Task: estimate the DFT-HSE06 result for PdNiAuIn<sub>2</sub> (11-20) (P3m1) (8.7 Å film) (remark: doubtful).
Answer: density of states within about 0.2 eV of the Fermi energy 0.377 states/eV per atom

Task: estimate the MS0 result for the (100) surface of La2Ir2Ni (Immm) (4.3 Å film).
Answer: density of states within about 0.2 eV of the Fermi energy 0.857 states/eV per atom

Q: What does DFT-HSE06 give for the (11-20) surface of CaLaNi4Ge2 (P-6m2) (8.1 Å film) (remark: doubtful)?
A: The density of states within about 0.2 eV of the Fermi energy is 0.526 states/eV per atom.

Q: What does DFT-r2SCAN give for Ti<sub>2</sub>Pt (100) (I4/mmm) (9.4 Å film)?
A: The density of states within about 0.2 eV of the Fermi energy is 0.795 states/eV per atom.

Q: What does SOGGA give for Hf3TiAs4 (P3m1)?
A: The density of states within about 0.2 eV of the Fermi energy is 0.302 states/eV per atom.

Q: What does r²SCAN+D4 give for La<sub>2</sub>Cu<sub>2</sub>Ga (101) (P4/mbm) (3.5 Å film)?
A: The density of states within about 0.2 eV of the Fermi energy is 0.758 states/eV per atom.

Q: What does DFT-r2SCAN give for MgPd<sub>8</sub> (100) (I4/mmm) (12.4 Å film)?
A: The density of states within about 0.2 eV of the Fermi energy is 1.302 states/eV per atom.

Q: What does r²SCAN+SOC give for VPd<sub>2</sub>Au<sub>2</sub> (110) (I4/mmm) (5.9 Å film)?
A: The density of states within about 0.2 eV of the Fermi energy is 0.859 states/eV per atom.

Q: What does PBEsol+SOC give for the (110) surface of VWFe2 (P4/mmm) (3.9 Å film) (remark: doubtful)?
A: The density of states within about 0.2 eV of the Fermi energy is 1.094 states/eV per atom, the largest single-site spin moment (m<sub>max</sub>) is 0.999 μB and the highest atom-resolved orbital moment m<sub>L</sub> in absolute value is 0.036 μB.

Task: estimate the DFT-PBEsol result for RhCu<sub>8</sub> (I4/mmm).
Answer: density of states within about 0.2 eV of the Fermi energy 0.448 states/eV per atom

Task: estimate the DFT (LDA) result for the (100) surface of AgCuAl (I4mm) (4.7 Å film).
Answer: density of states within about 0.2 eV of the Fermi energy 0.314 states/eV per atom

Q: What does DFT-PBEsol give for Ti<sub>4</sub>WGe<sub>3</sub> (101) (I4/mcm) (6.8 Å film)?
A: The density of states within about 0.2 eV of the Fermi energy is 1.059 states/eV per atom.

Task: estimate the DFT-PBEsol result for Ta<sub>2</sub>Nb<sub>5</sub> (110) (I4/mmm) (4.6 Å film).
Answer: density of states within about 0.2 eV of the Fermi energy 1.411 states/eV per atom

Q: What does DFT (LDA) give for AgCu<sub>2</sub>Al<sub>4</sub> (R-3m)?
A: The density of states within about 0.2 eV of the Fermi energy is 0.279 states/eV per atom.

Task: estimate the DFT-r2SCAN result for IrNi (I4<sub>1</sub>/amd).
Answer: density of states within about 0.2 eV of the Fermi energy 1.068 states/eV per atom and average band velocity magnitude at E<sub>F</sub> 3.522 10⁵ m/s

Task: estimate the vdW-DF-cx result for Ti<sub>6</sub>CoS<sub>2</sub> (10-10) (P-62m) (17.3 Å film).
Answer: density of states within about 0.2 eV of the Fermi energy 0.781 states/eV per atom, spin polarisation in the vicinity of the Fermi level 3.53 % and largest single-site spin moment (m<sub>max</sub>) 0.739 μB

Q: What does DFT-HSE06 give for NbRh3 (Pm-3m)?
A: The density of states within about 0.2 eV of the Fermi energy is 0.369 states/eV per atom and the average band velocity magnitude at E<sub>F</sub> is 6.870 10⁵ m/s.

Task: estimate the WC result for Sc<sub>2</sub>Hf<sub>3</sub>N<sub>4</sub> (P-3m1).
Answer: density of states within about 0.2 eV of the Fermi energy 0.336 states/eV per atom

Task: estimate the DFT-r2SCAN result for Sb<sub>3</sub>Te<sub>2</sub>Se<sub>2</sub> (001) (C2/m) (14.3 Å film).
Answer: density of states within about 0.2 eV of the Fermi energy 0.298 states/eV per atom

Task: estimate the DFT-r2SCAN result for SrLaIr<sub>2</sub>Ga<sub>2</sub> (11-20) (P-3m1) (8.6 Å film).
Answer: density of states within about 0.2 eV of the Fermi energy 0.569 states/eV per atom

Q: What does DFT-PBEsol give for CaMnIrGe<sub>2</sub> (I-4m2)?
A: The density of states within about 0.2 eV of the Fermi energy is 0.339 states/eV per atom, the spin polarisation in the vicinity of the Fermi level is -4.69 % and the largest single-site spin moment (m<sub>max</sub>) is 2.644 μB.

Q: What does DFT (LDA) give for L12 VRh<sub>3</sub> (111) (8.7 Å film)?
A: The density of states within about 0.2 eV of the Fermi energy is 1.122 states/eV per atom.

Task: estimate the vdW-DF3-opt1 result for Au<sub>2</sub>SnBi (100) (Pmmn) (11.0 Å film) (remark: doubtful).
Answer: density of states within about 0.2 eV of the Fermi energy 0.427 states/eV per atom

Task: estimate the DFT-r2SCAN result for PdZn<sub>3</sub> (111) (Pm-3m) (8.8 Å film).
Answer: density of states within about 0.2 eV of the Fermi energy 0.436 states/eV per atom